First-principles data

Q: What does SevenNet-l3i5 (machine-learned potential) give for Al8Ti (I4/mmm)?
A: The formation energy per atom is -0.17 eV atom⁻¹.

Task: estimate the optB88-vdW result for a (101) film of CaCl2 (≈14 Å thick, Cl → Br substitution at the outermost Cl sites).
Answer: E_vac − E_VBM 6.86 eV